LAK gives YSc2InN4 in P2/m (+2.25% (001) biaxial strain) a volume of 13.3 Å³ per atom.
GGA-PBE gives YMn16Ga12 in I-43m a volume of 14.7 Å³ per atom.
SevenNet-0 (machine-learned potential) gives Y3ScO6 in P3m1 a volume of 13.3 Å³ per atom.
PET-OMAD-S (machine-learned potential) gives YGaAlN3 in Cm a volume of 12.7 Å³ per atom.
LDA predicts that ZnSiN2 (zinc silicon nitride) in P-6m2 has a volume of 11.1 Å³ per atom.
PBE+U gives Na2MnP2O8 in P4bm a volume of 13.2 Å³ per atom.
r²SCAN gives ScInN2 in R-3m a volume of 12.0 Å³ per atom.
PET-OMat-S (machine-learned potential) gives MnFeCoNi in Pmm2 (+1.6% (001) biaxial strain) a volume of 11.0 Å³ per atom.